DFT results

With LAK ΔSCF on r2SCAN geometries, we obtain for an added O atom (bonded to 5 Ti at 2.06 to 2.25 Å; in the electrode's outer plane) at O on N's site (in the electrode's outer plane) in a stack of metal-insulator-metal stack (amorphous Al<sub>2</sub>O<sub>3</sub>, TiN(001) electrodes, O excess of 5.2 atoms/nm²) (remark: atoms' shifts narrowly missed their lab check; one small model of the interface; the stack has a lower, rebuilt form; the shift's zero is unsure by a few tenths of an eV) a core-level O 1s binding-energy shift (relative to the mean line 3 to 5.5 Å from the metal in the amorphous Al2O3 without the defect) of -0.17 eV.

With PBEsol ΔSCF on HSE06 geometries, we obtain for an O atom (bonded to 2 Si at 1.61 to 1.62 Å with an angle of 136°; 2.1 Å from the defect's centre; 0.3 Å into the Si from the interface) at a regular Si-Si bond with added Cl (charge +1; 1.5 Å into the Si from the interface) in a stack of SiO2 on Si(001) (model 2) (remark: atoms' shifts narrowly missed their lab check; one small model of the interface; the named bond stays whole, and another breaks) a core-level O 1s binding-energy shift (relative to the same atom without the defect) of 0.53 eV, an initial-state part of the O 1s shift (relative to the same atom without the defect) of 0.73 eV and a final-state (screening) part of the O 1s shift (relative to the same atom without the defect) of -0.20 eV.

Calculations on an O atom (in F4HMoO; bonded to H and Mo, and to Hf of the surface) of the adsorbed product of the step O-MoF5* + H2O → O-MoF4(OH)* + HF (earlier: MoF6 binds at O-H and loses F as HF) on (-111)-oriented monoclinic HfO<sub>2</sub> after surface hydroxylation (2.3 × 10¹⁴ terminal and 2.3 × 10¹⁴ bridging OH groups/cm²) (coverage 0.76 per nm²) with HSE06 ΔSCF on r2SCAN+rVV10 geometries (remark: not checked against measurements; the product may have lower forms) yield a core-level O 1s binding-energy shift (relative to O bonded to 2 H in gaseous H2O) of -2.16 eV.

With LAK ΔSCF on r2SCAN geometries, we obtain for an O atom (neighbours Ga at 1.79 Å (which has 4 O), Zn at 1.98 Å (3 O), In at 2.11 Å (6 O); 3.61 Å from the defect) at an O vacancy holding one H (charge -1; as H on metal; the missing O was bonded to 1 In, 1 Ga and 2 Zn; nearest metals Ga at 2.0 Å, In at 2.1 Å, Zn at 2.3 Å, Zn at 2.4 Å and In at 3.6 Å) in amorphous InGaZnO4 (remark: not checked against measurements; a learned potential made the glass; it may ionize in a larger cell; metals trap two of the electrons, and in HSE06 such forms are almost never as stable as charge +1; without the cell's charged background, about 0.2 eV higher per unit of positive charge) a core-level O 1s binding-energy shift (relative to its element's mean in the defect-free film) of -0.78 eV.

Calculations on an O atom (bonded to Ru, and to Ti of the surface; one of 2 alike) of intact adsorbed RuO4 on O/TiN(111) (1 ML in bulk-continuation N sites, 1/3 of the O present as OH) (coverage 1.08 per nm²) with r2SCAN ΔSCF on r2SCAN+rVV10 geometries (remark: not checked against measurements; an idealized termination; partly dissociated, with a bond stretched by over 18%; a bond of the surface opens) yield a core-level O 1s binding-energy shift (relative to O bonded to Ru in gaseous RuO4, after adding the adsorbate-free surface's work function) of -5.85 eV, an initial-state part of the O 1s shift (relative to O bonded to Ru in gaseous RuO4, after adding the adsorbate-free surface's work function) of -3.19 eV and a final-state (screening) part of the O 1s shift (relative to O bonded to Ru in gaseous RuO4, after adding the adsorbate-free surface's work function) of -2.66 eV.

With r2SCAN ΔSCF, we obtain for Zn-site Y in ZnO (charge +1, atom: O with 4 Zn at 2.00 to 2.06 Å and 1 Y at 2.97 Å, 3.0 Å from the defect) (remark: such values missed their lab check) a core-level O 1s binding-energy shift (relative to the perfect crystal) of 0.57 eV, an initial-state part of the O 1s shift (relative to the perfect crystal) of 0.68 eV and a final-state (screening) part of the O 1s shift (relative to the perfect crystal) of -0.11 eV.

With r2SCAN ΔSCF on r2SCAN+rVV10 geometries, we obtain for an O atom (in CO2; bonded to C, and to Si of the surface; accepting an H bond from O) of reacted CO2 (turned into C2H3O2 (with CH3 from the slab, on Si)) on α-cristobalite SiO<sub>2</sub>(101) with OSiMe3 and OH coverages of 2.4 and 2.4 nm⁻² (coverage 0.61 per nm²) (remark: not checked against measurements; one of several forms of this termination; other products may be lower) a core-level O 1s binding-energy shift (relative to O bonded to C in gaseous CO2) of -3.41 eV, an initial-state part of the O 1s shift (relative to O bonded to C in gaseous CO2) of -1.24 eV and a final-state (screening) part of the O 1s shift (relative to O bonded to C in gaseous CO2) of -2.17 eV.

Calculations on In on Sn's site next to interstitial H in rutile SnO2 (space group P42/mnm) (charge 0, atom: O with 1 H at 0.98 Å, 2 Sn at 2.15 to 2.17 Å and 1 In at 2.29 Å, 1.0 Å from the defect) with HSE06 ΔSCF on r2SCAN geometries (remark: such values missed their lab check) yield a core-level O 1s binding-energy shift (relative to the perfect crystal) of 2.00 eV.

Calculations on the O atom (of those within 4 Å) whose 1s level changes most at an O vacancy (charge +2) in amorphous oxide of Ga and Zn in the atomic ratio 1:2 with LAK ΔSCF on r2SCAN geometries (remark: not checked against measurements; a learned potential made the glass; without the cell's charged background, about 0.2 eV higher per unit of positive charge; most sites include a lasting rearrangement of the glass) yield a core-level O 1s binding-energy shift (relative to its element's mean in the defect-free film, mean over 7 sites) of 0.53 eV, a core-level O 1s binding-energy shift (relative to its element's mean in the defect-free film, lowest of 7 sites) of -0.04 eV and a core-level O 1s binding-energy shift (relative to its element's mean in the defect-free film, highest of 7 sites) of 1.28 eV.

With r2SCAN ΔSCF, we obtain for an O atom (of a hydroxyl; neighbours Zn at 2.05 Å (which has 4 O), Zn at 2.06 Å (4 O), Zn at 2.08 Å (5 O); H at 0.985 Å; 0.98 Å from the defect) at interstitial H (charge +1; as a hydroxyl; nearest metals Zn at 2.5 Å, Zn at 2.5 Å, Zn at 2.6 Å, Zn at 2.6 Å and Zn at 2.6 Å) in amorphous oxide of In and Zn in the atomic ratio 1:3 (remark: a learned potential made the glass; includes a lasting rearrangement of the glass; without the cell's charged background, about 0.2 eV higher per unit of positive charge) a core-level O 1s binding-energy shift (relative to its element's mean in the defect-free film) of 1.39 eV.

With r2SCAN ΔSCF, we obtain for an O atom (of a hydroxyl; neighbours Zn at 2.01 Å (which has 4 O), In at 2.12 Å (5 O); H at 0.971 Å; 0.97 Å from the defect) at interstitial H (charge -1; as a hydroxyl; nearest metals Zn at 2.4 Å, Zn at 2.5 Å, In at 2.7 Å, In at 2.7 Å and In at 3.5 Å) in amorphous oxide of In and Zn in the atomic ratio 5:1 (remark: a learned potential made the glass; it may ionize in a larger cell; metals trap two of the electrons, and in HSE06 such forms are almost never as stable as charge +1; includes a lasting rearrangement of the glass; without the cell's charged background, about 0.2 eV higher per unit of positive charge) a core-level O 1s binding-energy shift (relative to its element's mean in the defect-free film) of 1.38 eV.

Calculations on a vacant Ti site in tetragonal SrTiO<sub>3</sub> (space group I4/mcm) (charge -4, atom: O with 1 Ti at 1.78 Å and 4 Sr at 2.58 to 2.66 Å, 2.1 Å from the defect) with HSE06 ΔSCF on r2SCAN geometries (remark: such values missed their lab check) yield a core-level O 1s binding-energy shift (relative to the same site in the perfect crystal) of -0.56 eV and a core-level O 1s binding-energy shift (relative to the mean over O's sites in the perfect crystal) of -0.56 eV.

With PBEsol ΔSCF on HSE06 geometries, we obtain for an O atom (bonded to 1 Al at 1.88 Å, 1 Ga at 1.90 Å and 2 Zn at 2.01 to 2.06 Å; 0.2 Å into the amorphous Al2O3 from the interface) in a stack of amorphous Al<sub>2</sub>O<sub>3</sub>/amorphous InGaZn<sub>4</sub>O<sub>7</sub> heterostructure (remark: atoms' shifts narrowly missed their lab check; one small model of the interface; includes this model's interface dipole) a core-level O 1s binding-energy shift (relative to the mean line inside the amorphous InGaZn4O7) of 0.89 eV, an initial-state part of the O 1s shift (relative to the mean line inside the amorphous InGaZn4O7) of 0.30 eV and a final-state (screening) part of the O 1s shift (relative to the mean line inside the amorphous InGaZn4O7) of 0.59 eV.

With LAK ΔSCF on r2SCAN geometries, we obtain for an O atom (neighbours Ga at 1.83 Å (which has 4 O), Zn at 2.05 Å (4 O), Zn at 2.20 Å (4 O), In at 2.24 Å (5 O); 3.28 Å from the defect) at an O vacancy (charge +2; the missing O was bonded to 1 Ga and 3 Zn; nearest metals Zn at 2.1 Å, Zn at 2.4 Å, Ga at 2.5 Å, Ga at 2.9 Å and Zn at 3.2 Å) in a-InGaZnO (In:Ga:Zn = 1:3:6) (remark: not checked against measurements; a learned potential made the glass; the structure isn't a minimum in HSE06; includes a lasting rearrangement of the glass; without the cell's charged background, about 0.2 eV higher per unit of positive charge) a core-level O 1s binding-energy shift (relative to its element's mean in the defect-free film) of 0.11 eV.

With HSE06 ΔSCF on r2SCAN+rVV10 geometries, we obtain for an O atom (in CH3O3S, which has no bond to the surface; bonded to S; accepting an H bond from O; one of 2 alike) of reacted MeSO3H (split into CH3O3S (with no bond to the surface) and H (on O)) on hydroxylated α-Al2O3(0001), with 15.3 bridging OH per nm² (coverage 0.73 per nm²) (remark: not checked against measurements; other products may be lower) a core-level O 1s binding-energy shift (relative to O bonded to S in gaseous MeSO3H) of -2.64 eV.

Calculations on an O atom (in C4H10AlO; bonded to C and Al, and to Si of the surface) of reacted AlMe2(OiPr) (split into C4H10AlO (on Si) and CH3 (on Si)) on bare Si(100), with buckled dimers (p(2×2)) (coverage 0.85 per nm²) with r2SCAN ΔSCF on r2SCAN+rVV10 geometries (remark: not checked against measurements; other products may be lower) yield a core-level O 1s binding-energy shift (relative to O bonded to C and Al in gaseous AlMe2(OiPr)) of 1.39 eV, an initial-state part of the O 1s shift (relative to O bonded to C and Al in gaseous AlMe2(OiPr)) of 3.56 eV and a final-state (screening) part of the O 1s shift (relative to O bonded to C and Al in gaseous AlMe2(OiPr)) of -2.17 eV.